First-principles data

r2SCAN predicts that scheelite scandium vanadate ((110) plane strained biaxially by +1%) has a static dielectric constant of 22.2.
r2SCAN gives Mg4HgZnTe6 (P3m1) a theoretical bandgap energy of 1.12 eV.